First-principles data

Within r2SCAN + spin-orbit coupling, electrons in the conduction band of CaNbF7 [P21/m, No. 11] (remark: The electrons are so heavy that they may hop rather than move in bands, which the calculation assumes) is found to have a Seebeck coefficient at 600 K and a carrier concentration of 1e+18 cm⁻³ of -856 uV/K, a Seebeck coefficient at 600 K and a carrier concentration of 1e+19 cm⁻³ of -657 uV/K, a Seebeck coefficient at 600 K and a carrier concentration of 1e+20 cm⁻³ of -459 uV/K and a Seebeck coefficient at 600 K and a carrier concentration of 1e+21 cm⁻³ of -260 uV/K.
Within HSE06 + spin-orbit coupling, holes in KYO2 [R-3m, No. 166] is found to have a Seebeck coefficient at 600 K and a carrier concentration of 1e+18 cm⁻³ of 845 uV/K, a Seebeck coefficient at 600 K and a carrier concentration of 1e+19 cm⁻³ of 647 uV/K, a Seebeck coefficient at 600 K and a carrier concentration of 1e+20 cm⁻³ of 450 uV/K and a Seebeck coefficient at 600 K and a carrier concentration of 1e+21 cm⁻³ of 260 uV/K.